Calculated properties

When a Si dangling bond (backed by three Si) with added SH near the interface of HfSiO4 on Si(001) (0.6 Å into the Si from interface 2, the lower (001) face of Si against HfSiO4) is calculated with r²SCAN (remark: one site in one model; the site was built around H, so may be tight; a lower structure may be missing; its depth differs with its charge; not checked against measurements), the passivation reaction energy (negative if exothermic) exchanging atoms with orthorhombic S8 and H2 molecules (Fermi level at mid-gap of Si) is -1.61 eV and the passivation reaction energy (negative if exothermic) from H2S, releasing 1/2 H2 (Fermi level at mid-gap of Si) is -1.32 eV.
When a Si dangling bond (backed by three Si) with added SH near the interface of SiO2 on Si0.75Ge0.25(001) strained to Si (distance from interface 2 into the Si0.75Ge0.25: 0.8 Å) is calculated with HISS (remark: one site in one model; the site was built around H, so may be tight; a lower structure may be missing; its depth differs with its charge; not checked against measurements), the passivation reaction energy (negative if exothermic) exchanging atoms with orthorhombic S8 and H2 molecules (Fermi level at mid-gap of Si0.75Ge0.25) is -1.16 eV and the passivation reaction energy (negative if exothermic) from H2S, releasing 1/2 H2 (Fermi level at mid-gap of Si0.75Ge0.25) is -0.67 eV.
When a Ga dangling bond (backed by two As and one O) with added SH near the interface of Al2O3 on cation-terminated In0.5Ga0.5As(001) (0.3 Å into the In0.5Ga0.5As from interface 2, the lower cation-terminated (001) face of In0.5Ga0.5As against Al2O3) is calculated with r²SCAN (remark: one site in one model; the site was built around H, so may be tight; a lower structure may be missing; the passivant also bonds to other atoms; not checked against measurements), the passivation reaction energy (negative if exothermic) exchanging atoms with orthorhombic S8 and H2 molecules (Fermi level at mid-gap of In0.5Ga0.5As) is -0.85 eV and the passivation reaction energy (negative if exothermic) from H2S, releasing 1/2 H2 (Fermi level at mid-gap of In0.5Ga0.5As) is -0.57 eV.